Task: estimate the HSE06 on r²SCAN geometries result for an H atom (neighbours Ga at 1.64 Å (which has 3 O), Zn at 1.75 Å (3 O); nearest O at 2.87 and 2.92 Å) at an O vacancy holding one H (charge 0; as H on metal; the missing O was bonded to 1 In, 1 Ga and 1 Zn; nearest metals Zn at 1.7 Å, Ga at 1.9 Å, In at 2.8 Å, Ga at 3.2 Å and Zn at 3.7 Å) in low-density amorphous InGaZnO4 (4.75 g/cm³) (remark: not checked against measurements; a learned potential made the glass; it may ionize in a larger cell; this form is never the stable one in HSE06).
Answer: A_iso(¹H) 18.3 MHz, ¹H A-tensor principal value (smallest by absolute value) 13.8 MHz, principal value of A(¹H) with the second-largest magnitude 15.3 MHz and principal value of A(¹H) with the largest magnitude 25.9 MHz

Task: estimate the LAK on r²SCAN geometries result for an H atom (neighbours Ga at 1.59 Å (which has 4 O), Ga at 2.12 Å (4 O), Ga at 2.14 Å (5 O); nearest O at 2.49 and 2.56 Å) at an O vacancy holding one H (charge 0; as H on metal; the missing O was bonded to 3 Ga; nearest metals Ga at 1.7 Å, Ga at 1.9 Å, Ga at 2.1 Å, Ga at 2.8 Å and Ga at 3.1 Å) in amorphous Ga2O3 (remark: not checked against measurements; a learned potential made the glass; this form is never the stable one in HSE06).
Answer: A_iso(¹H) 47.3 MHz, ¹H A-tensor principal value (smallest by absolute value) 42.4 MHz, principal value of A(¹H) with the second-largest magnitude 44.5 MHz and principal value of A(¹H) with the largest magnitude 55.0 MHz